Simulation summary

Q: What does MACE-MPA-0 (machine-learned potential) give for a Ga substitutional on Al in SrInAlGe2 (space group P3m1, #156) (site fraction 1/9)?
A: The energy of substitution is 0.1 eV.

Q: What does GGA-PBEsol give for ScGa2InO6 (space group C2/c, #15)?
A: The cell volume per atom is 12 A^3/atom.

Task: estimate the r2SCAN+rVV10 result for the (101) surface of ScAlN2 (space group P4/nmm) (11.5 Å film).
Answer: E_vac − E_VBM 3.1 eV

Q: What does HSE give for the (10-10) facet of WCo (space group P63/mmc, #194) (8.3-Å-thick slab)?
A: The workfunction is 4.9 eV.

Task: estimate the PET-MAD-S 1.6 (machine-learned potential) result for Pb3Sn2S2Se3 (space group R3m) (remark: without LO-TO splitting).
Answer: maximum zone-center phonon frequency (no LO-TO splitting) 240 cm⁻¹

Q: What does r²SCAN give for InGa2P2As (space group Imm2, #44)?
A: The Hill shear modulus is 44.36 GPa, the Hill Young's modulus EH is 111.3 GPa, the Poisson's ratio (Hill) is 0.254, the aggregate compressional wave velocity VP is 5.324 km/s, the shear sound speed (polycrystalline) is 3.057 km/s and the Debye characteristic temperature from elastic data is 356.5 K.

Task: estimate the mBEEF result for a neutral W interstitial in W3MoS7Se (space group Pm) (24-atom cell) (remark: doubtful: the moment doesn't fit the electron count, so bands are partly filled on this k-mesh).
Answer: net spin magnetization integrated over the cell 0.826 μB and highest spin magnetic moment among all atomic sites 0.199 μB

Q: What does PET-OMat-S (machine-learned potential) give for FeCo3B4 (space group Pm, #6)?
A: The heat of formation is -0.4 eV per atom.

Q: What does r²SCAN give for Sn2Pt3S2Se8 (space group P3m1, #156)?
A: The density of states N(E) averaged over approximately EF ± 0.4 eV is 0.114 states/eV per atom.

Task: estimate the GGA-PBEsol result for a Cu substitutional on Ni (site 3 of 3) in NbNi7 (space group P-6m2, #187) (site fraction 1/21).
Answer: energy of substitution 0.3 eV

Q: What does LDA give for the (001) facet of PdCu2 (space group I4/mmm, #139) (4.5-Å-thick slab) (remark: doubtful)?
A: The workfunction is 4.8 eV.

Q: What does GGA-PBEsol give for Cd substituting for Ag in Ca2Pd2Ag (space group C2/m) (1 in 6) (remark: doubtful: it relaxed to a cell whose proportions differ from the given one's by over 8%)?
A: The density of states N(E) averaged over approximately EF ± 0.4 eV is 0.367 states/eV per atom.

Task: estimate the HISS+SOC result for a neutral S-on-Se antisite (site 2 of 2) in Cd7S4Se2Te (space group R3m) (42-atom cell).
Answer: computed width of the largest electronic gap close to EF 0.612 eV and computed electronic gap between occupied and empty levels 0.612 eV

Q: What does GGA-PBEsol give for Co substituting for Pt in L12 CrPt3 (space group Pm-3m) (1 in 24) (remark: doubtful)?
A: The lattice constant a is 3.851 Å, the mean distance between the dopant and its 12 nearest neighbours is 2.677 Å and the relative change in volume per atom is -0.859 %.

Q: What does r2SCAN+SOC give for a neutral Cu-on-Ge antisite (site 2 of 3) in Ca2Cu3ZnGe4 (space group P-4m2, #115) (30 atoms/cell)?
A: The density of states N(E) averaged over approximately EF ± 0.4 eV is 0.316 states/eV per atom.

Task: estimate the r2SCAN+SOC result for the (11-20) surface of CuSiAsS (space group R3m) (5.6 Å film) (remark: doubtful: it includes the strain energy of another functional's geometry).
Answer: E_surf 0.7 J m⁻²

Q: What does r²SCAN give for a Cl substitutional on S (4-fold site) in CaBiS2Br (space group C2/m, #12) (site fraction 1/12)?
A: The lattice constant a is 13.29 Å, the lattice constant b is 4.173 Å, the c-axis lattice parameter is 10.11 Å, the mean distance between the dopant and its 4 nearest neighbours is 2.929 Å and the relative change in volume per atom is 1.510 %.

Q: What does PET-OMAD-S (machine-learned potential) give for an Au substitutional on Zn (site 2 of 3) in BaZn5 (space group Cmcm, #63) (site fraction 1/20)?
A: The energy of substitution is -0.5 eV.

Q: What does HSE give for a Mn substitutional on Ru in Mg2RuH4 (space group Cmcm, #63) (site fraction 1/8)?
A: The energy of substitution is 2.9 eV.

Q: What does r²SCAN give for the (010) facet of ordered Mg0.4Zn0.6S0.2Se0.8 (space group Imm2, #44) (8.1-Å-thick slab)?
A: The E_vac − E_VBM is 6.2 eV.

Task: estimate the LDA result for Ga5Al2As6Sb (space group R3m, #160).
Answer: computed electronic gap between occupied and empty levels 0.000 eV

Q: What does PBEsol+DMFT give for a Ta substitutional on Ca in CaV2O6 (space group C2/m, #12) (Ta doping level: 25%)?
A: The maximum long-time d-shell magnetic moment in the paramagnetic phase is 0.598 μB and the maximum equal-time d-shell moment is 1.586 μB.

Task: estimate the HSE result for a neutral Ag vacancy (4-fold site) in Ba2MgAg3Zn4 (space group P-4m2, #115) (30-atom supercell, referenced to the pure elements) (remark: doubtful: it includes the strain energy of another functional's geometry).
Answer: formation enthalpy 0.9 eV

Task: estimate the r²SCAN result for an Ag substitutional on Zn (9-fold site) in Pt2Zn3Sn2 (space group P63/mmc, #194) (site fraction 1/18).
Answer: lattice constant a 4.354 Å, c-axis lattice parameter 15.58 Å, mean distance between the dopant and its 9 nearest neighbours 2.739 Å and relative change in volume per atom 0.708 %